Computed values

compound	symmetry	case	method	result
Ba3MnSb2O6	P-3m1, No. 164	at 3 GPa	PBEsol+DMFT	largest long-lived d-shell local moment in the paramagnetic state 4.737 μ_B; maximum equal-time d-shell moment 4.766 μ_B
rutile NbO2	P42/mnm	-	PBEsol+DMFT	largest long-lived d-shell local moment in the paramagnetic state 0.151 μ_B; maximum equal-time d-shell moment 1.437 μ_B; quasiparticle mass enhancement 1.176
rhombohedral LaCuO3	-	-	PBEsol+DMFT	largest long-lived d-shell local moment in the paramagnetic state 0.106 μ_B; maximum equal-time d-shell moment 0.941 μ_B; quasiparticle mass enhancement 1.322
Ni5Ge	C2/m, No. 12	-	PBEsol+DMFT	largest long-lived d-shell local moment in the paramagnetic state 0.201 μ_B; maximum equal-time d-shell moment 1.020 μ_B; quasiparticle mass enhancement 1.782
W3TiSe8	P-6m2	-	PBEsol+DMFT	largest long-lived d-shell local moment in the paramagnetic state 0.055 μ_B; maximum equal-time d-shell moment 1.496 μ_B; quasiparticle mass enhancement 1.069
Co4Cu3	I4/mmm	-2% uniaxial strain along [100]	PBEsol+DMFT	largest long-lived d-shell local moment in the paramagnetic state 0.808 μ_B; maximum equal-time d-shell moment 1.604 μ_B; quasiparticle mass enhancement 2.314
Sc5Co4Si	P4/mmm, No. 123	-	PBEsol+DMFT	largest long-lived d-shell local moment in the paramagnetic state 0.332 μ_B; maximum equal-time d-shell moment 1.447 μ_B; quasiparticle mass enhancement 1.554
rutile VO2	-	+1.2% shear, axes [110] and [001]	PBEsol+DMFT	largest long-lived d-shell local moment in the paramagnetic state 0.685 μ_B; maximum equal-time d-shell moment 1.584 μ_B; quasiparticle mass enhancement 2.045
MgCo2Pd9	I4/mmm, No. 139	-	PBEsol+DMFT	largest long-lived d-shell local moment in the paramagnetic state 1.902 μ_B; maximum equal-time d-shell moment 2.003 μ_B
Ca2CrAs3	P-1, No. 2	-	PBEsol+DMFT	largest long-lived d-shell local moment in the paramagnetic state 0.824 μ_B; maximum equal-time d-shell moment 2.201 μ_B; quasiparticle mass enhancement 1.649
W2CrSe4Te2	P3m1, No. 156	at 6 GPa	PBEsol+DMFT	largest long-lived d-shell local moment in the paramagnetic state 0.089 μ_B; maximum equal-time d-shell moment 2.071 μ_B
MoSn2S4Se2	C2/m	-2% biaxial strain in the (001) plane	PBEsol+DMFT	largest long-lived d-shell local moment in the paramagnetic state 1.264 μ_B; maximum equal-time d-shell moment 2.117 μ_B; quasiparticle mass enhancement 2.164
Hf2FeN	P63/mmc, No. 194	-	PBEsol+DMFT	largest long-lived d-shell local moment in the paramagnetic state 0.791 μ_B; maximum equal-time d-shell moment 1.925 μ_B; quasiparticle mass enhancement 2.156
TiVPd10	C2/m, No. 12	-	PBEsol+DMFT	largest long-lived d-shell local moment in the paramagnetic state 1.261 μ_B; maximum equal-time d-shell moment 2.217 μ_B; quasiparticle mass enhancement 1.621
Mo4Zr	I4/m, No. 87	-	PBEsol+DMFT	largest long-lived d-shell local moment in the paramagnetic state 0.000 μ_B; maximum equal-time d-shell moment 1.759 μ_B; quasiparticle mass enhancement 1.083
Ti4MnAu3	P4/mmm, No. 123	lattice fixed to that of Ti4MnCu3	PBEsol+DMFT	largest long-lived d-shell local moment in the paramagnetic state 0.440 μ_B; maximum equal-time d-shell moment 1.766 μ_B; quasiparticle mass enhancement 1.304
Rh6CoPt	Cmmm	-	PBEsol+DMFT	largest long-lived d-shell local moment in the paramagnetic state 1.300 μ_B; maximum equal-time d-shell moment 1.847 μ_B; quasiparticle mass enhancement 1.770
Sc2Ni9Ga	P4/mmm, No. 123	-	PBEsol+DMFT	largest long-lived d-shell local moment in the paramagnetic state 0.200 μ_B; maximum equal-time d-shell moment 1.014 μ_B; quasiparticle mass enhancement 1.522
Al5CoPd3Pt	Pmm2, No. 25	-	PBEsol+DMFT	largest long-lived d-shell local moment in the paramagnetic state 0.375 μ_B; maximum equal-time d-shell moment 1.337 μ_B; quasiparticle mass enhancement 1.339
CaFe5	P6/mmm, No. 191	-	PBEsol+DMFT	largest long-lived d-shell local moment in the paramagnetic state 2.012 μ_B; maximum equal-time d-shell moment 2.470 μ_B
CaLaIrCo	Amm2, No. 38	-	PBEsol+DMFT	largest long-lived d-shell local moment in the paramagnetic state 0.545 μ_B; maximum equal-time d-shell moment 1.499 μ_B; quasiparticle mass enhancement 1.643
Co2S	Cmcm, No. 63	+1.5% shear, axes [001] and [100]	PBEsol+DMFT	largest long-lived d-shell local moment in the paramagnetic state 0.324 μ_B; maximum equal-time d-shell moment 1.503 μ_B; quasiparticle mass enhancement 1.643
Zr2Mo2CrC5	R3m	+2% uniaxial strain along [0001]	PBEsol+DMFT	largest long-lived d-shell local moment in the paramagnetic state 1.634 μ_B; maximum equal-time d-shell moment 2.407 μ_B
BaNi3Si	P4/nmm, No. 129	lattice fixed to that of BaAu3Si	PBEsol+DMFT	largest long-lived d-shell local moment in the paramagnetic state 0.597 μ_B; maximum equal-time d-shell moment 1.011 μ_B; quasiparticle mass enhancement 3.504
TaFe4Hg	F-43m, No. 216	-	PBEsol+DMFT	largest long-lived d-shell local moment in the paramagnetic state 1.285 μ_B; maximum equal-time d-shell moment 2.130 μ_B; quasiparticle mass enhancement 3.036
RuVO3	R-3, No. 148	-	PBEsol+DMFT	largest long-lived d-shell local moment in the paramagnetic state 0.788 μ_B; maximum equal-time d-shell moment 1.604 μ_B; quasiparticle mass enhancement 2.336
Co2Pd2Cu3	Imm2, No. 44	uniaxially strained by -1% along [100]	PBEsol+DMFT	largest long-lived d-shell local moment in the paramagnetic state 1.672 μ_B; maximum equal-time d-shell moment 1.873 μ_B
MoNi7	Fm-3m, No. 225	-	PBEsol+DMFT	largest long-lived d-shell local moment in the paramagnetic state 0.418 μ_B; maximum equal-time d-shell moment 1.796 μ_B; quasiparticle mass enhancement 1.803
Co4Al3Ge	Pmmm, No. 47	uniaxial [001] strain of -3%, laterally clamped	PBEsol+DMFT	largest long-lived d-shell local moment in the paramagnetic state 0.252 μ_B; maximum equal-time d-shell moment 1.325 μ_B; quasiparticle mass enhancement 1.490
MgCo2B2	I4/mmm	-	PBEsol+DMFT	largest long-lived d-shell local moment in the paramagnetic state 0.055 μ_B; maximum equal-time d-shell moment 1.374 μ_B; quasiparticle mass enhancement 1.234
Ba3SrRh2O9	P-3m1, No. 164	at 3 GPa	PBEsol+DMFT	largest long-lived d-shell local moment in the paramagnetic state 1.145 μ_B; maximum equal-time d-shell moment 1.780 μ_B
Cs2MnF2I4	I4/mmm, No. 139	-	PBEsol+DMFT	largest long-lived d-shell local moment in the paramagnetic state 3.474 μ_B; maximum equal-time d-shell moment 3.643 μ_B